Calculations on KRb₂SnPbCl₈ in #2 with DFT-r2SCAN yield a mass per unit volume of 2.537 g/cm3, a mean nearest-neighbor separation of 2.808 Å, an a-axis lattice constant of 8.497 Å, a unit cell dimension b of 8.983 Å, a c lattice constant of 9.265 Å and a mean Pb–neighbor distance (6 nearest neighbors) of 2.924 Å.
Calculations on Ru5Pt4 in I4/mmm with PET-OMAD-S (machine-learned potential) yield a C44 of 178.9 GPa, a Poisson's ratio (Voigt–Reuss–Hill average) of 0.268, a polycrystalline longitudinal elastic wave velocity vl of 5.498 km/s, a polycrystalline shear wave velocity of 3.095 km/s and a Debye characteristic temperature from elastic data of 424.9 K.
Calculations on a (110)-oriented Fe₂Co₅Ni₂Si surface in #123 (6.9 Å film) with BEEF-vdW yield a calculated energy gap of 0.00 eV.
With DFT-HSE06, we obtain for In replacing Pd in cubic PdSe₂ (1 in 8) (remark: doubtful: it includes the strain energy of another functional's geometry) a substitution energy of 0.00 eV.
With DFT-HSE06, we obtain for a (110)-oriented RhAg₃Zn₄ surface in #123 (4.3 Å film) a workfunction of 4.29 eV.
Calculations on the (010) surface of Cs2Li3Br5 in C2/m (6.5 Å film) with DFT-PBEsol yield a surface energy σ of 0.18 J/m^2.
With DFT-r2SCAN, we obtain for Zr₃Co₂Ga₄ in #174 an a-axis lattice constant of 6.615 Å and a c lattice constant of 3.806 Å.
With rev-vdW-DF2, we obtain for Ga replacing Si (9-fold site) in LaPd₆Si₄ in #187 (1 in 12) a DOS within ~0.4 eV of EF of 0.433 states/eV per atom.
With PET-MAD-S 1.6 (machine-learned potential), we obtain for a (001)-oriented Au₃Ag₂In₂ surface in #2 (13.2 Å film) a surface energy σ of 0.81 J/m^2.
Calculations on neutral antisite Pd on the In sublattice in Pd₅InGe in #123 (28-atom cell, from the pure elements) with DFT-r2SCAN yield a formation energy of 2.06 eV.
With DFT-HSE06, we obtain for the neutral Sn vacancy in Y₄CSn₂ in #139 (35-atom cell) a calculated E_LUMO − E_HOMO of 0.000 eV.
With DD-r2SCANH, we obtain for the neutral O vacancy (site 1 of 2) in LiFeTi₂O₆ in #146 (40-atom cell) (remark: not the ground state) a calculated E_LUMO − E_HOMO of 1.320 eV, a total magnetization of the cell of 18 μ_B and a largest atomic spin magnetic moment of 4.138 μ_B.